Computed values

Na<sub>2</sub>SrSnCl<sub>6</sub> (R3, No. 146), neutral V<sub>Cl</sub> defect (site 1 of 2), 30-atom cell / DFT (PBEsol) / total spin moment per cell: 1 μB / maximum site-projected spin moment: 0.280 μB
AgInPtO4 (Imma), Ni substituting for Ag, 1 in 4 / DFT (PBEsol) (remark: doubtful: the moment doesn't fit the electron count, so bands are partly filled on this k-mesh) / total spin moment per cell: 1.167 μB / maximum site-projected spin moment: 1.199 μB
In<sub>3</sub>GaTeSe<sub>3</sub> (R3m, No. 160), Sn<sub>Ga</sub> defect, 1 in 4 / r²SCAN+rVV10 (remark: doubtful: the moment doesn't fit the electron count, so bands are partly filled on this k-mesh) / total spin moment per cell: 0.703 μB / maximum site-projected spin moment: 0.129 μB
Ti3VO8 (Immm), neutral Ti vacancy (site 2 of 2), 36-atom cell / hybrid DFT (HSE06) / total spin moment per cell: 0.997 μB
lithium superoxide (LiO<sub>2</sub>) (P2<sub>1</sub>/c, No. 14), F<sub>O</sub> defect (4-fold site), 1 in 32 / DFT (PBEsol) (remark: doubtful: the cell isn't fully relaxed) / total spin moment per cell: 0.805 μB / maximum site-projected spin moment: 0.345 μB
beta-zirconium(IV) molybdate, Ta<sub>Mo</sub> defect, 1 in 8 / DFT (PBEsol) / total spin moment per cell: 1 μB / maximum site-projected spin moment: 0.401 μB
chalcopyrite silver selenogallate (I-42d, No. 122), Ir<sub>Ag</sub> defect, 1 in 8 / DFT (LDA) (remark: doubtful: the moment doesn't fit the electron count, so bands are partly filled on this k-mesh) / total spin moment per cell: 0.904 μB / maximum site-projected spin moment: 0.447 μB
Ba<sub>2</sub>Se<sub>3</sub> (Cmc2<sub>1</sub>, No. 36), Cs<sub>Ba</sub> defect, 1 in 12 / DFT (PBEsol) (remark: doubtful) / total spin moment per cell: 0.325 μB / maximum site-projected spin moment: 0.041 μB
K<sub>3</sub>CuC<sub>4</sub>N<sub>4</sub> (R3c, No. 161), B<sub>C</sub> defect (2-fold site), 1 in 8 / mTASK / total spin moment per cell: 1 μB / maximum site-projected spin moment: 0.300 μB
trigermanium tetranitride (Ge<sub>3</sub>N<sub>4</sub>) (I4<sub>1</sub>/amd, No. 141), Mo<sub>Ge</sub> defect (6-fold site), 1 in 12 / DFT (LDA) (remark: doubtful: the moment doesn't fit the electron count, so bands are partly filled on this k-mesh) / total spin moment per cell: 1.597 μB / maximum site-projected spin moment: 1.153 μB
L12 MnNi<sub>3</sub>, Mo<sub>Ni</sub> defect, 16.7% Mo / r²SCAN+rVV10 (remark: doubtful) / total spin moment per cell: 7.394 μB / maximum site-projected spin moment: 3.313 μB
SrNb<sub>2</sub>V<sub>2</sub>O<sub>11</sub> (Cm, No. 8), Sn<sub>V</sub> defect (site 1 of 2), 1 in 4 / DFT (PBEsol) / total spin moment per cell: 0.921 μB / maximum site-projected spin moment: 0.399 μB
CaMnCl6, neutral calcium vacancy (V_{Ca}) in a sheet, supercell size: 32 atoms / DFT (r2SCAN) (remark: doubtful: the cell isn't fully relaxed) / total spin moment per cell: 12 μB / maximum site-projected spin moment: 3.004 μB
ScSi<sub>2</sub>TaO<sub>8</sub> (I-4, No. 82), neutral Ta<sub>Si</sub> defect (site 1 of 2), 24-atom cell / SCAN+rVV10 / total spin moment per cell: 1 μB / maximum site-projected spin moment: 0.381 μB
FeSi2 (Cmce), Br substituting for Fe (site 2 of 2), 1 in 16 / DFT (r2SCAN) / total spin moment per cell: 1 μB / maximum site-projected spin moment: 0.483 μB
MgNi<sub>2</sub>IrO<sub>6</sub> (R3, No. 146), Co<sub>Ni</sub> defect (site 1 of 2), 1 in 8 / GAM / total spin moment per cell: 10.94 μB / maximum site-projected spin moment: 1.176 μB
FeAl (Pm-3m), Ru substituting for Al, 1 in 16 / DFT (PBEsol) (remark: doubtful) / total spin moment per cell: 10.64 μB
4H-ZnS (P63mc), Re substituting for Zn (site 2 of 2), 1 in 16 / DSH (remark: doubtful) / total spin moment per cell: 0.500 μB / maximum site-projected spin moment: 0.383 μB
Ba2SeTe (P4/mmm), neutral Te vacancy, 32-atom cell / DFT (r2SCAN) (remark: doubtful) / total spin moment per cell: 0.217 μB / maximum site-projected spin moment: 0.006 μB
Al<sub>7</sub>As<sub>6</sub>Sb (R3m, No. 160), neutral As<sub>i</sub> defect, 42-atom cell / DFT (PBEsol) (remark: doubtful: the moment doesn't fit the electron count, so bands are partly filled on this k-mesh) / total spin moment per cell: 0.876 μB / maximum site-projected spin moment: 0.196 μB
Fe<sub>5</sub>Si<sub>3</sub> (P6<sub>3</sub>/mcm, No. 193), Sb<sub>Fe</sub> defect (15-fold site), 1 in 20 / DFT (r2SCAN) (remark: doubtful) / total spin moment per cell: 33.9 μB
chalcopyrite silver indium disulfide, Ir<sub>Ag</sub> defect, 1 in 8 / DFT (PBEsol) (remark: doubtful: the moment doesn't fit the electron count, so bands are partly filled on this k-mesh) / total spin moment per cell: 1.111 μB / maximum site-projected spin moment: 0.466 μB
LiH3N3C3O3Cl (R3m), neutral H vacancy, 28-atom cell / r²SCAN+D3(BJ) (remark: doubtful: it relaxed to a cell whose proportions differ from the given one's by over 8%) / total spin moment per cell: 1 μB / maximum site-projected spin moment: 0.433 μB
In2MnZr2S6 (C2/m), neutral Zr vacancy, 33-atom cell / r²SCAN+rVV10 (remark: not the ground state; doubtful: the moment doesn't fit the electron count, so bands are partly filled on this k-mesh) / total spin moment per cell: 11.22 μB / maximum site-projected spin moment: 4.083 μB